First-principles data

Calculations on the recoil ejection of S from the surface of surface obtained by adding 1.3 S atoms per nm² to bare Mo(100) (topmost S, bonded to 5 Mo atoms of the slab, initial velocity along the outward normal, 0.79 nm² supercell, T = 0 K) with PBEsol on r2SCAN geometries (remark: the same calculation in r2SCAN missed its lab check on differences between elements' cohesive energies) yield an unrelaxed binding energy of S (cost of removal as a neutral atom, all atoms fixed) of 7.39 eV.

With RPBE//rev-vdW-DF2, we obtain for the reaction AlH(Cp)* → AlH* + (Cp)* on Al/Ru-terminated RuAl(110) (remark: an adsorbate's ring lies on the surface, and has nearly left its metal) an Ea from the adsorbed reactant of 0.47 eV.

With r2SCAN+rVV10, we obtain for a bilayer of ZrSSe (S-Zr-Se from the bottom) on ZrSSe (Se-Zr-S from the bottom) in AcB CbA stacking (stacking written from the bottom layer up, anion sites capitalized) (remark: not checked against measurements) an interlayer distance between facing atomic planes of 3.129 angstrom, a frequency of the shearing vibration between rigid layers of 11.5 1/cm and a LB mode frequency (rigid-layer approximation) of 32.9 1/cm.

Calculations on aqueous Cd-Te scission with OH⁻ as the etching species (Cd(OH)(H2O)2-TeH cluster for CdTe) (extra explicit H2O: 3, etchant: 1 mol/L, reaction type: hydrolysis) with r2SCAN-D4/SMD//B3LYP-D4 (remark: this method missed its lab check; the metal has fewer neighbors than in many solids, so may react far more easily than its film; the metal may hold too few waters; ωB97M-V's barriers on metals are below measured ones) yield a largest free energy barrier at 25 °C measured from the reactants or any preceding minimum of 60.3 kJ/mol and a log10 of the reaction rate per bond in 1/s from the Eyring equation at 25 °C with 1 M etchant of 2.2.

Calculations on the band of the Si-Cl stretch of Cl bonded to Si (one mode per cell) at the reacting site after the step SiH3Cl(g) → SiH2Cl* + H* (at neighbouring atoms of two dimers in one row (bare Si and bare Ge)) on bare silicon (001) surface with a 2×1 reconstruction (cell area 2.4 nm²) with rev-vdW-DF2 (remark: the product may have lower forms) yield a d_avg of the bonds involved in the stretching mode of 2.079 angstrom.

With harmonic transition-state theory on rev-vdW-DF2, we obtain for the reaction cyclo[C(CH3)(SiCl)CHCHCHCH]* → (MeCp)* + SiCl* on Si-terminated PtSi(011) (axes b < a < c) (remark: this method missed its lab check on barriers) a base-10 logarithm of the per-site reverse rate constant in s⁻¹ at 300 °C and unit coverages of 7.9.

With PBEsol, we obtain for the band of the C-H stretch of CH3 bonded to N (mixed with the symmetric C-H stretch of CH3 bonded to Si; 2 modes per cell) at the reacting site after the step SiMe3(NMe2) → SiMe3* + NMe2* on clean (111) surface of copper (cell area 0.9 nm²) (remark: the product may have lower forms) a d_avg of the bonds involved in the stretching mode of 1.112 angstrom.

Calculations on the reaction cyclo[CH2CH2CH2CH2CHCH]* → cyclo[CH2CH2CH2CHCHCH]* + H* on Pt(111) with harmonic transition-state theory on optB88-vdW//rev-vdW-DF2 (remark: the same calculation in rev-vdW-DF2 missed its lab check on barriers) yield a log10 kf(200 °C) in s⁻¹ of 6.6, a log10 kf(300 °C) in s⁻¹ of 7.6, a log10 kf(400 °C) in s⁻¹ of 8.3, a base-10 logarithm of the per-site reverse rate constant in s⁻¹ at 300 °C and unit coverages of 4.8 and a log10 γ at 300 °C, γ = reaction probability per gas-surface collision of 0.0.

Calculations on volume diffusion of molybdenum in iridium with RPBE (remark: the same calculation in r2SCAN missed its lab check) yield an Em of the Mo–vacancy complex on Ir sites of 2.87 eV.

With HSE06, we obtain for the V(O)–F(O) complex in α-quartz germanium oxide in P3_121, #152 (minimum-energy configuration at every charge state) (remark: not checked against measurements) a formation energy change ΔE_form at the VBM for defect charge +1 and a -1.5% hydrostatic change in cell volume of -40 meV, a formation energy change ΔE_form at the VBM for defect charge +1 and a +1.5% hydrostatic change in cell volume of 38 meV, a change in defect formation energy at -2% biaxial strain in the (001) plane for charge state +1, with the Fermi level at the VBM of -88 meV, a change in defect formation energy at +2% biaxial strain in the (001) plane for charge state +1, with the Fermi level at the VBM of 106 meV, a formation energy at -1% strain under [100] uniaxial stress relative to the unstrained crystal, charge state +1, energetically most favourable orientation, Fermi level at the valence band maximum of -41 meV and a formation energy at +1% strain under [100] uniaxial stress relative to the unstrained crystal, charge state +1, energetically most favourable orientation, Fermi level at the valence band maximum of 4 meV.

Calculations on a single Sn adatom at a B step (with a triangular microfacet) of Ru(0001) with transition-state theory on RPBE with PBEsol's prefactor (remark: the same calculation in r2SCAN+rVV10 missed its lab check on barriers; only a scale, as the barrier is under 3 kT) yield a single-path rate of terrace migration by hopping at 250 °C of 1.4e+11 s⁻¹ and a single-path rate of terrace migration by hopping at 400 °C of 2.3e+11 s⁻¹.

With r2SCAN, we obtain for a single Si vacancy in the near-interface region of HfSiO4 on (001)-oriented Si (Si side of interface 1 (upper Si(001) face adjoining HfSiO4), depth 8.6 Å, site with 4 Si neighbors) (remark: one site in one model; one charge is only metastable; a nearby site is lower; a lower state of another sort isn't counted; the same calculation in HSE06 missed its lab check) a +2/+1 CTL with respect to the VBM of Si of -0.40 eV.

Calculations on an O atom (bonded to 3 Ga; 3.86 Å from the defect) at an O vacancy holding two H (charge 0; as two H on metals; the missing O was bonded to 3 Ga; nearest metals Ga at 1.7 Å, Ga at 2.1 Å, Ga at 2.9 Å, Ga at 3.2 Å and Ga at 3.5 Å) in amorphous Ga2O3 with r2SCAN (remark: such values missed their lab check; a learned potential made the glass) yield a ¹⁷O quadrupolar coupling constant C_Q of 5.10 MHz and a quadrupole asymmetry parameter η of 0.44.

With r2SCAN, we obtain for Si on C's site in 3C-SiC in F-43m (net spin 1 μB at charge +1 and 0 μB at charge 0) (remark: such barriers missed their lab check, and real ones can be far lower) a classical barrier to electron trapping by the defect in charge state +1, from configuration-coordinate curves of 1.23 eV.

Calculations on the reaction SiH3CH3* → SiH2CH3* + H* on Si-terminated tetragonal WSi2(112) precovered with 16.9 F per nm² (1.24 nm² cell) with r2SCAN+rVV10//rev-vdW-DF2 (remark: the same calculation in rev-vdW-DF2 missed its lab check on clean surfaces' barriers; the surface itself rearranges; the layer rearranges into a lower form than its reference; the layer has a lower arrangement that the search missed; counts from the reactant's rearranged layer; the top may be too high, as its layer is in a higher form than the reactant's; may include a further rebuilding of the surface) yield an Ea from the adsorbed reactant of 1.72 eV.

Calculations on polar orthorhombic (Pca21) Hf0.5Zr0.5O2 with Eu on 12.5% of the cation sites and compensating vacancies on 3.12% of the O sites (zero stress, one Hf14Zr14Eu4O62 special quasirandom structure (SQS)) with r2SCAN (remark: not checked against measurements) yield an a lattice parameter of 5.290 angstrom, a lattice parameter b of 5.102 angstrom and a lattice parameter c of 5.154 angstrom.

With rev-vdW-DF2, we obtain for the reaction AlH(CH3)2* → Al(CH3)2* + H* on Al/Ni-terminated NiAl(110) precovered with 3.0 (EtCp) per nm² (1.64 nm² cell) (remark: this method missed its lab check on clean surfaces' barriers; the layer rearranges into a higher form than its reference, and a lower one may exist) an Ea from the adsorbed reactant of 0.18 eV and an Ea,rev (from separately adsorbed products) of 0.09 eV.

With r2SCAN molecular dynamics, we obtain for the recoil ejection of HfF5 from the surface of fluorinated monoclinic HfO2(-111) surface with 18.3 F atoms per nm² (one trajectory at a recoil energy of 11.4 eV, collective outward-normal kick to HfF5 including bridging ligands, 3 Hf-O and 7 F-Hf surface bonds, Hf 1.78 Å below the highest atom, 1.31 nm² cell, 0 K, departing species defined as the kicked atoms and any ligands hanging on them, excluding any that split off) (remark: may be off, as the trajectory didn't conserve energy well) a surface-ward force on the departing fragment at 20.04 fs of 8.89 eV/Å, a surface-ward force on the departing fragment at 44.04 fs of 3.92 eV/Å, a surface-ward force on the departing fragment at 74.04 fs of 2.73 eV/Å, a surface-ward force on the departing fragment at 109.49 fs of 3.20 eV/Å, a surface-ward force on the departing fragment at 157.51 fs of 1.81 eV/Å and a surface-ward force on the departing fragment at 214.01 fs of 0.86 eV/Å.

Calculations on the reaction GaCH3(g) + H* → GaH(CH3)* (insertion in a surface bond) at a surface Sn atom next to Ge on H-passivated Ge(001)-(2×1) (2.56 nm² surface cell) with HSE06-D3(BJ)//r2SCAN+rVV10 with a ωB97M-V cluster correction (remark: not checked against measurements) yield a forward reaction barrier from the adsorbed state of 0.93 eV, an apparent barrier referenced to separated reactants of 0.55 eV and a reverse barrier of 2.02 eV.

With HSE06, we obtain for the Li(Ga)–Ge(Ga) complex in gallium mononitride (charge 0, spin 1/2, about Cs symmetry, nucleus: N with 4 Ga at 1.95 Å, 2.99 Å from the atom with the most spin) a local p-channel spin population (PAW-sphere projection) of 0.034 electrons.

With RPBE-D3(0) on r2SCAN+rVV10 geometries, we obtain for one Ne atom on free-standing monolayer 1H-WS2 with a vacancy of one W and three of its S neighbours (cut from the upper face) (remark: r2SCAN+rVV10 missed its lab check on the few such cases measured; the defect has reconstructed, with an atom moved to another site; partly strain, at r2SCAN+rVV10's lattice constant) a ΔETS for permeation (vs. free gas) of 2.69 eV and a sieving barrier relative to the upper-side physisorption well of 2.74 eV.

Calculations on an O atom (bonded to 2 Ga and 1 Zn; 2.94 Å from the defect) at interstitial H (charge -1; as H on metal; nearest metals Zn at 1.7 Å, Ga at 1.8 Å, In at 2.6 Å, Ga at 3.0 Å and Zn at 3.0 Å) in In-Ga-Zn oxide (amorphous, 2:1:3 metal atomic ratio) with HSE06 on r2SCAN geometries (remark: such values missed their lab check; a learned potential made the glass; usually not the lowest form at this charge) yield a ¹⁷O quadrupolar coupling constant C_Q of 5.75 MHz.

Calculations on a 2-atom Sn cluster on TiN(111), with a full layer of F in the places of the next N (lowest form found, unreacted with the surface) with RPBE (remark: the same calculation in r2SCAN+rVV10 missed its lab check; an idealized termination) yield an Eb = (E_slab + n E_atom − E_cluster/slab)/n of 1.21 eV.

Calculations on an O atom (neighbours Ga at 1.82 Å (which has 4 O), Ga at 1.86 Å (4 O), In at 2.23 Å (6 O); 2.54 Å from the defect) at an O vacancy with one H 2.3 Å away (charge +1; as H on metal; the missing O was bonded to 1 In, 1 Ga and 2 Zn; the metals nearest to the vacant site are Ga at 2.0 Å, Zn at 2.2 Å, Zn at 2.4 Å, In at 3.0 Å and Ga at 3.1 Å) in amorphous InGaZnO4 with r2SCAN (remark: not checked against measurements; a learned potential made the glass; without the cell's charged background, about 0.2 eV higher per unit of positive charge; with the core hole its sign may differ) yield an initial-state O 1s core-level binding energy shift relative to the O average in the defect-free film of 0.38 eV and an initial-state ΔBE(O 1s) vs. the same atom without the defect of 0.66 eV.